Si-terminated CoSi2(111) with one Co atom 0.7 Å below the surface replaced by Sb, Sb relaxes off the site | r2SCAN+rVV10 on rescaled rev-vdW-DF2 geometries (remark: the same calculation in rev-vdW-DF2 missed its lab check on pure metals; the thin clean slab is slightly more stable with its upper planes slid) | formation energy of substitutional Sb on the Co site relative to SbH3(g) − 3/2 H2(g) and ferromagnetic Co(s): -0.50 eV
Pca2₁ ZrO2 with 9.38% Ca on cation sites, compensated by vacancies on 4.69% of O sites, stress-free, one quasi-random Zr29Ca3O61 cell | r2SCAN+rVV10 (remark: not checked against measurements; the polar phase is strongly distorted; uncertain, as one strain is very soft) | Hill bulk modulus, BH: 194 GPa | arithmetic mean of the Voigt and Reuss shear moduli: 84 GPa
polar orthorhombic Hf0.5Zr0.5O2 (space group 29) with a cation-site Ce fraction of 12.5%, stress-free, one quasi-random Hf14Zr14Ce4O64 cell, uniform polarization reversal with the polar and spacer layers swapping roles | r2SCAN+rVV10 (remark: not checked against measurements; the band's highest image may be no saddle; another path to the same state is lower) | ferroelectric switching barrier: 87.6 meV per formula unit
amorphous Ta2O5 with 4.7×10¹⁴ OH/cm², reaction BuSH → SBu* + H* (by S-H scission; BuSH = butanethiol), 1.27 nm² cell, gas at 10 Pa | transition-state theory on optB88-vdW//r2SCAN+rVV10 (remark: r2SCAN+rVV10 missed its lab check on sticking probabilities; one patch of a glass that a learned potential made; the slab has a lower form; with estimated vibrations) | base-10 logarithm of the unimolecular rate constant from the adsorbed state in s⁻¹ at 250 °C: 5.1
gaseous InH3(PH3)⁺, doublet, in loosely held pieces, cation of: trihydrido(phosphine)indium | ωB97X-D3(BJ) | shortest In–H interatomic distance: 1.732 angstrom | d(In–P): 2.694 angstrom
GaF3(ads) on clean Cu(111), coverage 1.14 per nm², intact | vdW-DF2 | shortest interfacial Ga-Cu bond, adsorbate Ga to substrate Cu: 2.43 angstrom
an isolated pair of neutral Sc and As atoms, lowest electronic state found, head-on collision, by centre-of-mass energy | scalar-relativistic MP2 (remark: not checked against measurements) | turning-point distance for a collision energy of 1 eV: 1.804 angstrom | turning-point distance for a collision energy of 3 eV: 1.721 angstrom | turning-point distance for a collision energy of 10 eV: 1.545 angstrom | turning-point distance for a collision energy of 100 eV: 1.024 angstrom | turning-point distance for a collision energy of 300 eV: 0.769 angstrom | turning-point distance for a collision energy of 1000 eV: 0.533 angstrom
aqueous conversion of [Fe(C2H4NO2)(OH)(H2O)3]⁺ (octahedral, sextet, ligand bound by 1 amine N and 1 carboxyl O) to [Fe(C2H5NO2)(OH)2(H2O)3]⁺ (octahedral, sextet, ligand bound by 1 carboxyl O, protonated at amine N), balanced by liquid water; ligand, in any protonation state: glycinate | PBE0-D3(BJ)/SMD//B3LYP-D4 with no outer waters (remark: not checked against measurements) | standard ΔG at 25 °C: 16.7 kJ/mol
AlMe2(OiPr) adsorbed on bare Co(0001), coverage 0.68 per nm², intact | r2SCAN+rVV10 (remark: this method missed its lab check; counts from the monomer, though the vapour can be largely dimers; at best metastable, as a reacted form is lower in r2SCAN+rVV10) | electronic adsorption energy ΔE_ads, exothermic negative: -1.86 eV
bare TiO2 rutile (110) surface, N atom (in C6H18HfN3; bonded to 2 C and Hf; N-C 1.45 to 1.47 Å, N-Hf 2.07 Å) of the adsorbed product of the step Hf(NMe2)4 → Hf(NMe2)3* + NMe2*, coverage 0.87 per nm² | r2SCAN ΔSCF on r2SCAN+rVV10 geometries (remark: not checked against measurements; the product may have lower forms) | N 1s CLS vs. the N site with one Hf and 2 C as bonded neighbours in gas-phase TDMAHf: 0.61 eV | initial-state N 1s binding energy shift (vs. N bound to 2 C and Hf in gaseous TDMAH): 2.01 eV | final-state relaxation part of the N 1s chemical shift relative to N bonded to 2 C and one Hf in an isolated Hf(NMe2)4 molecule: -1.40 eV
cubic Al (space group Fm-3m), under a constant hydrostatic tension of 2 GPa, in tension along [100], other stresses relaxed, stress and strain counted from the hydrostatic state | r²SCAN | transverse strain perpendicular to the loading direction and to [010] at 15% tensile strain: -3.0 % | transverse strain perpendicular to the loading direction and to [010] at 17.5% tensile strain: -3.3 %
pseudomorphic Rh overlayer on V(110) | r2SCAN+rVV10 (remark: this method missed its lab check on wetting; the slab's magnetism may be an artefact) | ΔE per atom for adding monolayer 2 from unstrained bulk metal: 0.49 eV | ΔE per atom for adding monolayer 3 from unstrained bulk metal: 0.21 eV | energy change per atom on swapping the first monolayer with the substrate's outermost layer: 0.47 eV